Calculated properties

Formula	Case	Functional	Remark	Result
Cl_O in amorphous In-Ga-Zn-O (In:Ga:Zn = 1:4:1)	in place of an O atom that had two Ga neighbors at 1.83 and 1.87 Å and one In neighbor at 2.25 Å	r2SCAN	a learned potential made the glass; not checked against measurements; one site in one model	Fermi level, counted upwards from the conduction band minimum, at which the ion takes two electrons and parts into a neutral O vacancy and a distant ion (charge +1) 0.35 eV
rutile SnO2(110) after hydroxylation to 4.7 terminal and 4.7 bridging OH per nm² and Br exchange of 2.3 OH per nm²	1.29 nm² surface cell	r2SCAN+rVV10	sensitive to the slab's thickness	mean Bader charge before the modification (surface Sn bonded to 1 Br of the added atoms) 2.60 e; mean Bader charge after the modification (surface Sn bonded to 1 Br of the added atoms) 2.49 e; mean length of the intact back bonds to O before the modification (surface Sn bonded to 1 Br of the added atoms) 2.078 Å; mean length of the intact back bonds to O after the modification (surface Sn bonded to 1 Br of the added atoms) 2.068 Å